Task: estimate the DFT-r2SCAN result for Ag2CdGeS4 (Pna2_1).
Answer: shear modulus 16 GPa and E 43 GPa

Q: What does DFT-r2SCAN give for V7S12 (C2/m)?
A: The shear modulus is 23 GPa and the E is 57 GPa.

Task: estimate the DFT-r2SCAN result for Hf4SbN4Te (P2/m).
Answer: shear modulus 75 GPa and E 192 GPa

Task: estimate the r2SCAN+rVV10 result for LiB6C (Amm2).
Answer: shear modulus 194 GPa and E 442 GPa

Task: estimate the DFT-r2SCAN result for Zr7VNi8As8 (Pm).
Answer: shear modulus 72 GPa and E 190 GPa

Task: estimate the DFT-r2SCAN result for MnAlSi (P4/nmm).
Answer: shear modulus 82 GPa and E 204 GPa

Q: What does DFT-r2SCAN give for Cs2Zn2HfSeS4 (C2/c)?
A: The shear modulus is 15 GPa and the E is 39 GPa.

Task: estimate the DFT-r2SCAN result for Ni45IrTe32 (Pm).
Answer: shear modulus 38 GPa and E 97 GPa

Task: estimate the DFT-r2SCAN result for IrSi2 (P-3m1).
Answer: shear modulus 21 GPa and E 61 GPa

Task: estimate the DFT-r2SCAN result for K2Li2NbAlAs4 (C222).
Answer: shear modulus 18 GPa and E 45 GPa

Q: What does DFT-PBEsol give for Ni4Zn2AlGe (P4/mmm)?
A: The shear modulus is 47 GPa and the E is 131 GPa.

Q: What does r2SCAN+U give for Na3Al2V3O12 (Ia-3d)?
A: The shear modulus is 65 GPa and the E is 163 GPa.